According to r²SCAN+rVV10, ordered CdTe0.5S0.5 (R3m) has an electron density-of-states effective mass of 0.11 m_0, a Nc at room temperature of 9.7e+17 per cm³, an energy of the next conduction band above the lowest one of 2.27 eV, an effective hole mass of 0.59 m_0, a hole density-of-states effective mass of 1.4 m_0 and an effective density of states for holes at room temperature of 4.2e+19 per cm³.

According to r²SCAN+rVV10, CdSb-type SbZn has an average atomic basin volume of zinc from Bader analysis of 17.6 Å3 and an average atomic basin volume of antimony from Bader analysis of 32.8 Å3.

According to r²SCAN+rVV10, BaLaAgSeS2 (Cmcm) has an energy above the ground-state hull of 22 meV per atom, an E_coh of 4.98 eV per atom and a density of 5.36 g/cm^3.

At the r2SCAN level, IrScY (C2/m) shows a shortest Sc–Ir distance of 2.69 angstrom and a shortest Y–Ir distance of 2.89 angstrom.

At the r²SCAN+rVV10 level, α-CsI3Pb (Pm-3m) shows a barycentre of the filled part of the I 5p band referenced to the valence band edge Ev of -2.00 eV.

According to HSE06, BiMgO6Sc2 (R3) has a theoretical energy gap of 1.27 eV.

At the HSE06 level, Cr5RbTe8 (C2/m) shows a theoretical energy gap of 0.00 eV.

At the r2SCAN level, Fe2MoRh5 (I4/mmm) shows a volume of 13.6 Å3/atom.